Calculated properties

DFT-r2SCAN predicts that Pt7In in Fm-3m, cubic (remark: doubtful) has an electronic density of states near the Fermi level (within about 0.2 eV) of 1.053 states/eV per atom.

rev-vdW-DF2 gives HfZr2S2Te4 in Cm, monoclinic (biaxially strained by +2.4% in the (001) plane) an electronic density of states near the Fermi level (within about 0.2 eV) of 0.210 states/eV per atom, a strain energy Es of 8.490 meV/atom and an average in-plane stress (tensile positive) of 2.066 GPa.

MS-PBEl predicts that Ni6AlTe2 in I4mm, tetragonal (-1.5% [001] uniaxial strain) has an electronic density of states near the Fermi level (within about 0.2 eV) of 0.618 states/eV per atom.

DFT-PBEsol gives Pd6SbTe2 in I4mm, tetragonal an electronic density of states near the Fermi level (within about 0.2 eV) of 0.580 states/eV per atom.